Boltzmann equation in the hybrid HSE06 predicts that BaFe₂O₄ (P2₁) (temperature: 300) has an average frequency-normalised phonon broadening at 300 K at the HSE06 level of 4.2 % and a HSE06 coherence fraction κ_C/(κ_P + κ_C) at 300 K of 37 %.
Boltzmann equation in the hybrid HSE06 gives FOV (Pnma) (temperature: 300) an average frequency-normalised phonon broadening at 300 K at the HSE06 level of 1.0 % and an off-diagonal share of the lattice thermal conductivity at 300 K in an HSE06 BTE calculation of 1.84 %.
Boltzmann equation in the hybrid HSE06 predicts that AsCuO₄Tl₂ (P2₁/c) (temperature: 300) (remark: relaxed again to a c axis 12% longer than its try's) has an average frequency-normalised phonon broadening at 300 K at the HSE06 level of 19.5 %.
Boltzmann equation in the hybrid HSE06 gives BaCuNd₂O₅ (Pnma) (temperature: 300) an average frequency-normalised phonon broadening at 300 K at the HSE06 level of 3.6 % and an off-diagonal share of the lattice thermal conductivity at 300 K in an HSE06 BTE calculation of 27.24 %.
Boltzmann equation in the hybrid HSE06 predicts that Cd₅Cs₄Cu₂S₈ (C2) has an average frequency-normalised phonon broadening at 300 K at the HSE06 level of 9.3 %.
Boltzmann equation in the hybrid HSE06 gives Ir₂O₈Sr₃ (P-6) (temperature: 300) an average frequency-normalised phonon broadening at 300 K at the HSE06 level of 1.4 % and an off-diagonal share of the lattice thermal conductivity at 300 K in an HSE06 BTE calculation of 7.51 %.
Boltzmann equation in the hybrid HSE06 gives O₈SrThV₂ (P2₁/c) (temperature: 300) an average frequency-normalised phonon broadening at 300 K at the HSE06 level of 2.2 % and an off-diagonal share of the lattice thermal conductivity at 300 K in an HSE06 BTE calculation of 19.91 %.
Boltzmann equation in the hybrid HSE06 gives CuRb₂TaTe₄ (Fddd) (temperature: 300) an average frequency-normalised phonon broadening at 300 K at the HSE06 level of 9.8 %.
Boltzmann equation in the hybrid HSE06 predicts that LaCu2O4 (C2/m) (temperature: 300) has an average frequency-normalised phonon broadening at 300 K at the HSE06 level of 1.8 % and an off-diagonal share of the lattice thermal conductivity at 300 K in an HSE06 BTE calculation of 5.69 %.
Boltzmann equation in the hybrid HSE06 predicts that Mo₂O₃ (P6₃22) (temperature: 300) (remark: relaxed again to an a axis 7% shorter than its try's) has an average frequency-normalised phonon broadening at 300 K at the HSE06 level of 1.0 % and an off-diagonal share of the lattice thermal conductivity at 300 K in an HSE06 BTE calculation of 2.26 %.